Calculated properties

With GGA-PBE, we obtain for Pd2AuCuSn [P3m1] a density of states within about 0.2 eV of the Fermi level of 0.428 states/eV per atom. With GGA-PBEsol, we obtain for TiN (titanium nitride) a bulk modulus of 300 GPa. Measurements on TiN (Fm-3m) find a bulk modulus of 292 GPa. With PET-OMAD-S (machine-learned potential), we obtain for cubic ordered In₀.₂₅Al₀.₇₅Sb [P4̄3m] a volume of 30.3 Å³ per atom. With PET-OMat-S (machine-learned potential), we obtain for tetragonal CdAs₂ (cadmium diarsenide) [I4₁22] (-0.8% biaxial strain parallel to (001)) a volume of 26.4 Å³ per atom.